| Formula | System | Functional | Remark | Result |
|---|---|---|---|---|
| OH-terminated α-cristobalite SiO₂(101) with 4.9 OH nm⁻² as single silanols | reaction O-SiH3* + MeOH → O-SiH2(OMe)* + H2 (co-reactant's ligand exchange; following O-H* + SiH3(NiPr2) → O-SiH3* + HNiPr2; the grafted Si is bonded to one O of the surface), in-plane supercell area of 1.63 nm² | transition-state theory on rev-vdW-DF2//r2SCAN+rVV10 | r2SCAN+rVV10 missed its lab check on barriers; a higher saddle may lie on the way | common logarithm of the reaction rate in s⁻¹ per open site under 1 Torr of reactant gas at 100 °C -7.7; common logarithm of the reaction rate in s⁻¹ per open site under 1 Torr of reactant gas at 200 °C -6.2; common logarithm of the reaction rate in s⁻¹ per open site under 1 Torr of reactant gas at 300 °C -5.2; common logarithm of the reaction rate in s⁻¹ per open site under 1 Torr of reactant gas at 400 °C -4.5; log10(k/s⁻¹) from the adsorbed state at 100 °C -6.2; log10(k/s⁻¹) from the adsorbed state at 200 °C -2.8 |
| H-Ge(110) surface with each top Ge atom singly terminated | etch step (*Ge)(*GeH)Ge(OH)2 + H2O(g) → (*GeH)Ge(OH)3 + *GeH (H2O breaking the Ge-Ge back bond; once the site has reacted with 1 H2O), simulation cell of 1.36 nm² | transition-state theory on r2SCAN+rVV10 | this method missed its lab check on barriers | log10 of the elementary-step rate per free surface site in s⁻¹ from the gas at p = 1 Torr and T = 25 °C -8.1; log10 of the elementary-step rate per free surface site in s⁻¹ from the gas at p = 1 Torr and T = 250 °C -3.4; log10 of the elementary-step rate per free surface site in s⁻¹ from the gas at p = 1 Torr and T = 600 °C -0.7; log10(k/s⁻¹) for barrier crossing from the adsorbed state at 25 °C -5.1; log10(k/s⁻¹) for barrier crossing from the adsorbed state at 250 °C 2.6; log10(k/s⁻¹) for barrier crossing from the adsorbed state at 600 °C 6.8 |
| β-Si3N4(0001) with 6.0 NH2 and 6.0 NH per nm² | etch step (*N)2(*NH)Si(OCH3) + H2O(g) → (*N)2(*NH)Si(OH) + CH3OH(g) (H2O replacing OCH3), 1.50 nm² cell | transition-state theory on HSE06-D3(BJ)//r2SCAN+rVV10 with a ωB97M-V cluster correction | r2SCAN+rVV10 missed its lab check on barriers; a lower path may exist | log10 of the elementary-step rate per free surface site in s⁻¹ from the gas at p = 1 Torr and T = 25 °C -34.3; log10 of the elementary-step rate per free surface site in s⁻¹ from the gas at p = 1 Torr and T = 250 °C -18.9; log10 of the elementary-step rate per free surface site in s⁻¹ from the gas at p = 1 Torr and T = 600 °C -10.6; log10(k/s⁻¹) for barrier crossing from the adsorbed state at 25 °C -30.9; log10(k/s⁻¹) for barrier crossing from the adsorbed state at 250 °C -12.5; log10(k/s⁻¹) for barrier crossing from the adsorbed state at 600 °C -2.8 |
| clean Si(111)-2×2 with adatoms | reaction SiCl4(g) → SiCl3* + Cl* (dissociative adsorption; SiCl3 goes to the Si rest atom and Cl to the Si adatom) at an adatom and the nearest rest atom (bare Si and bare Si), 1.54 nm² cell | transition-state theory on RPBE//r2SCAN+rVV10 | r2SCAN+rVV10 missed its lab check on barriers; the saddle may be that of another motion | common logarithm of the reaction rate in s⁻¹ per open site under 1 Torr of reactant gas at 400 °C -5.5; common logarithm of the reaction rate in s⁻¹ per open site under 1 Torr of reactant gas at 600 °C -3.9; common logarithm of the reaction rate in s⁻¹ per open site under 1 Torr of reactant gas at 800 °C -2.8; common logarithm of the reaction rate in s⁻¹ per open site under 1 Torr of reactant gas at 1000 °C -2.1 |